r2SCAN+rVV10 predicts that glassy SiLaON (32.2 at.% Si, 4 at.% La, 50.4 at.% O and 13.4 at.% N) (remark: a learned potential made the glass) has a clamped-ion relative permittivity of 2.77 and a static dielectric constant κ of 6.81.